Computed values

formula	space group	functional	result
AuCuPd4Sn2	#47	HSE	density of states within about 0.2 eV of the Fermi level 0.431 states/eV per atom
CoRuV6	#200	GGA-PBEsol	density of states within about 0.2 eV of the Fermi level 0.878 states/eV per atom; shear modulus (Hill average) 105.0 GPa; Young's modulus (Hill average) 274.3 GPa; elastic constant C11 423.9 GPa; elastic constant C12 141.5 GPa; elastic constant C44 86.01 GPa